Computed values

Calculations on orthorhombic perovskite calcium zirconate (+1.6% [010] uniaxial strain) with HSE06 yield a computed lowest direct bandgap of 5.612 eV and a median optical transition energy E_med of 9.881 eV.
With PBEsol, we obtain for VCrB8 [Pmn21] (at 8 GPa) a V/N of 7.2 Å3/atom.
With MACE-MPA-0 (machine-learned potential), we obtain for orthorhombic NiPdPtFe [#25] (under biaxial strain of -3.6% in the (100) plane) a strain energy E_s of 33.98 meV per atom and a mean in-plane stress (negative in compression) of -11.94 GPa.
Calculations on tetragonal Ag2Pd3 [#123] (+2% (001) biaxial strain, out-of-plane dimension fixed) with MVS yield a DOS within ~0.2 eV of E_F of 0.827 states/eV per atom.
Calculations on trigonal Sc2LiNaS4 [#156] (under biaxial strain of -1.5% in the (0001) plane) with PET-OMAD-S (machine-learned potential) yield a strain energy E_s of 3.774 meV per atom and a mean in-plane stress (negative in compression) of -2.188 GPa.
With v2-sregTM, we obtain for tetragonal Ir4Mn5 [#139] (remark: not the ground state; doubtful) a DOS within ~0.2 eV of E_F of 0.654 states/eV per atom, a spin polarization P close to the Fermi level of 45.31 % and a maximum local spin moment of 2.724 μB.
With SevenNet-0 (machine-learned potential), we obtain for cubic Mo4TaTi [#216] a bulk modulus of 190 GPa.
With MACE-MPA-0 (machine-learned potential), we obtain for orthorhombic Ge5Si4C [#44] a bulk modulus of 84 GPa.